compound & symmetry & system & theory & remark & result \\
\hline
Co9Ge & Cmmm & (010) surface plane & RPBE & - & adsorption energy of N by RPBE -0.63 eV; adsorption energy of O by RPBE -0.22 eV; adsorption energy of N less that of O by RPBE -0.41 eV \\
NdCuZn & Pnma & (101) surface plane & RPBE & - & adsorption energy of N by RPBE -0.77 eV \\
ZrRu6AlC2 & Fm-3m & (100) surface plane & RPBE & - & adsorption energy of N by RPBE -0.75 eV \\
Sr2Ca2YbC3P2 & Pnma & - & RPBE & - & adsorption energy of N by RPBE 0.39 eV \\
La6Nd4Ir23 & C2/m & slab: large & RPBE & −0.66 eV and −1.03 eV on other faces & adsorption energy of N by RPBE -0.99 eV \\
Fe8Ga & I4/mmm & (110) surface plane & RPBE & - & adsorption energy of N by RPBE -0.78 eV \\
Cr2NbO3 & P4/mmm & (100) surface & RPBE & - & adsorption energy of N by RPBE -1.80 eV \\
Eu3GaO & Imma & (121) surface plane & RPBE & - & adsorption energy of N by RPBE -0.83 eV \\